{"formula": "amorphous SiO2 with 4.1 OH per nm²", "case": "band of the bend of OH bonded to Si (mixed with the Si-O stretch of OH bonded to Si; motion of the slab's own bonds; one mode per cell) at the reacting site after the step O-H* + SiHCl3 → O-SiHCl2* + HCl, 1.5 nm² cell", "xc": "r²SCAN+rVV10", "remark": "such values missed their lab check in r2SCAN+rVV10; one small patch, and a learned potential made the glass; the product may have lower forms", "harmonic wavenumber [cm-1]": 899}
{"formula": "amorphous HfO2 with 6.7 OH per nm²", "case": "band of the bend of OH bonded to two Hf (the 3rd highest in wavenumber of 6 such; one mode per cell) at the reacting site before the step O-H* + O-HfCl3* → (O)2HfCl2* + HCl (earlier: HfCl4 binds at O-H and loses Cl as HCl), 1.2 nm² cell", "xc": "PBEsol", "remark": "such values missed their lab check in r2SCAN+rVV10; one small patch, and a learned potential made the glass", "harmonic wavenumber [cm-1]": 868}
{"formula": "clean Si(111)-2×2 with adatoms", "case": "band of the antisymmetric Ge-H stretch of GeH3 bonded to Si (4 modes per cell) at the reacting site after the step Ge2H6(g) → GeH3* + GeH3* (at an adatom and the nearest rest atom (bare Si and bare Si)), 1.5 nm² cell", "xc": "rev-vdW-DF2", "remark": "the product may have lower forms", "harmonic wavenumber (intensity-weighted mean) [cm-1]": 2055}
{"formula": "hydroxylated α-Al2O3(0001), with 15.3 bridging OH per nm²", "case": "band of the bend of OH bonded to two Al (mixed with the bend of CH bonded to two C; the 4th highest in wavenumber of 4 such; one mode per cell) at the reacting site after the step O-H* + Hf(MeCp)2Me(OMe) → O-Hf(MeCp)2(OMe)* + CH4, 1.4 nm² cell", "xc": "PBEsol", "remark": "such values missed their lab check in r2SCAN+rVV10; the product may have lower forms; less sure, as it couples to atoms that were held", "harmonic wavenumber [cm-1]": 606}